We ran hybrid DFT (HSE06) on the francium sodium copper phosphide FrNa2Cu3P2 in No. 166 and found that its ΔH_f is -0.36 eV per atom.
When In substituting for Cr in Cu4CrSe4 in I-42m (1 in 4) is calculated with DFT (r2SCAN) (remark: doubtful: it includes the strain energy of another functional's geometry), the substitution energy is 0.99 eV.
When a 2D sheet of I2 Nb1 Se1 Te1 in No. 12 (1L) is calculated with HSE06+D3, the CBM depth below vacuum is 3.47 eV.
When a neutral N interstitial defect (N(i)) in Nb-W-Mn compound NbWMn4 in No. 216 (periodic cell with 24 atoms) is calculated with DFT (r2SCAN), the DOS within ~0.4 eV of E_F is 0.951 states/eV per atom, the spin polarization near E_F is 24.83 %, the M_tot per cell is 25.58 Bohr magnetons and the largest on-site spin moment is 2.473 Bohr magnetons.
When ThSi2-type YSi2 is calculated with DFT (LDA), the DOS within ~0.4 eV of E_F is 0.435 states/eV per atom.
We ran vdW-DF2 on the barium cerium zinc sulfide BaCe2ZnS5 in No. 140 and found that its largest on-site spin moment is 0.964 Bohr magnetons.
When Li2SrO2 in P-3m1 is calculated with DFT (LDA), the K_0 is 92 GPa.
When the (010) surface of cesium barium iodide Cs2BaI4 in No. 12 (slab thickness = 10.1 Å) is calculated with hybrid DFT (HSE06), the calculated lowest direct bandgap is 4.511 eV.
We ran rVV10 on a sheet of WMoSSe3 in P2/m (1 layer) and found that its ΔH_f is -0.54 eV per atom.
We ran DFT (LDA) on K1 Li2 Sb1 Se4 in No. 121 (remark: doubtful: it includes the strain energy of another functional's geometry) and found that its ΔH_f is -0.81 eV per atom.
When Ga incorporated on the Sn sublattice (GaSn) in zirconium tin oxide Zr3SnO8 in No. 215 (1 of 4 replaced) is calculated with DFT (LDA), the calculated widest DOS gap near the Fermi level E_F is 3.897 eV and the calculated energy gap between occupied and unoccupied states is 0.000 eV.
We ran DFT (r2SCAN) on Ni incorporated on the Pd sublattice (NiPd) (site 2 of 2) in Mn-Fe-Co-Pd compound MnFe2Co4Pd2 in No. 156 (25% Ni doping) and found that its DOS within ~0.4 eV of E_F is 0.750 states/eV per atom, its spin polarization near E_F is -61.49 %, its M_tot per cell is 35.45 Bohr magnetons and its largest on-site spin moment is 3.532 Bohr magnetons.
We ran hybrid DFT (HSE06) on a neutral Hf monovacancy (VHf) (8-fold site) in Hf-Pt compound Hf5Pt3 in No. 193 (periodic cell with 32 atoms) and found that its DOS within ~0.4 eV of E_F is 0.526 states/eV per atom.
When Ta substituting for Fe in L12 Fe3Pt in Pm-3m (1 in 24) is calculated with hybrid DFT (HSE06), the M_tot per cell is 72.85 Bohr magnetons and the largest on-site spin moment is 3.401 Bohr magnetons.
When a neutral Pb monovacancy (VPb) (9-fold site) in strontium lead fluoride Sr5Pb3F in No. 69 (periodic cell with 36 atoms) is calculated with DFT (LDA), the DOS within ~0.4 eV of E_F is 0.537 states/eV per atom.
We ran hybrid DFT (HSE06) on the (100) surface of Ru-Ni-Cu-Al compound Ru2NiCuAl4 in No. 107 (slab thickness = 8.0 Å) and found that its calculated band-gap energy is 0.00 eV.
We ran hybrid DFT (HSE06) on the (11-20) surface of SrMg2As2 in P-3m1 (4.4 Å film) and found that its calculated lowest direct bandgap is 2.023 eV.
When a 2D sheet of niobium vanadium sulfide NbVS5 in No. 11 (2 ML) is calculated with HSE12s+SOC (remark: doubtful: the k-mesh, or the interpolation on it, may be too coarse), the vacuum work function is 5.13 eV.
We ran HISS on the (11-20) Ge4 S2 Se3 Sn1 surface in No. 160 (slab thickness = 5.9 Å) (remark: doubtful: the cells may differ in a second way, such as a distortion that only some of them made, so their differences needn't come from the stated change) and found that its CBM depth below vacuum is 4.05 eV.
When a neutral Ir monovacancy (VIr) (site 2 of 2) in Ir-Ni compound Ir2Ni in No. 62 (periodic cell with 24 atoms) is calculated with hybrid DFT (HSE06), the DOS within ~0.4 eV of E_F is 0.927 states/eV per atom.
When the (10-10) surface of SrMgPd2 in R-3m (7.8 Å film) is calculated with DFT (LDA) (remark: doubtful: it includes the strain energy of another functional's geometry), the γ_surf is 1.21 J m⁻².
We ran DFT (r2SCAN) on the titanium niobium tungsten nitride TiNbWN3 in No. 156 and found that its DOS within ~0.4 eV of E_F is 0.275 states/eV per atom.
When S4 Se2 Sn3 in No. 156 is calculated with vdW-DF2, the ΔH_f is -0.35 eV per atom.
When HfTiNi2Si2 in R3m is calculated with DFT (LDA), the hole eff. mass (directional harmonic avg.) is 0.937 m_0.
We ran HSE06+D3 on a 2D sheet of Ca1 Cl2 O4 in No. 68 (2 ML) and found that its calculated band-gap energy is 4.75 eV.
When a neutral Ni monovacancy (VNi) in Nb-Co-Ni compound NbCo4Ni in No. 216 (24 atoms per supercell, pure elements as reference) is calculated with MACE-MPA-0 (machine-learned potential), the formation energy is 1.94 eV.
We ran HISS on a (11-20) surface slab of Mg-Y-Au-Zn compound MgYAu4Zn2 (film thickness ~9 Å) and found that its calculated band-gap energy is 0.00 eV.
We ran HISS on the (100) surface of potassium platinum antimonide K2PtSb2 in No. 63 (slab thickness = 13.8 Å) and found that its CBM depth below vacuum is 2.28 eV.
We ran TM on a neutral S monovacancy (VS) (site 3 of 3) in ordered MoS1.5Te0.5 in No. 26 (periodic cell with 24 atoms) and found that its calculated energy gap between occupied and unoccupied states is 0.146 eV.
When orthorhombic LaLuO3 is calculated with DFT-PBEsol, the ΔH_f is -3.58 eV per atom.
We ran r2SCAN+rVV10 on Nb incorporated on the Pt sublattice (NbPt) in Pt-Cu compound PtCu3 in No. 221 (1 of 8 replaced) (remark: doubtful: the average over energy may be far from the value at the Fermi level itself, and can even change the other way) and found that its DOS within ~0.4 eV of E_F is 0.444 states/eV per atom.
We ran DFT (r2SCAN) on a neutral Hf monovacancy (VHf) in rocksalt HfC in No. 225 (periodic cell with 54 atoms) (remark: doubtful: the cell's symmetry or starting geometry may have kept it from a lower structure) and found that its average outward displacement of the defect's nearest neighbors is 0.103 Å and its maximum displacement of a host atom from its unrelaxed position is 0.103 Å.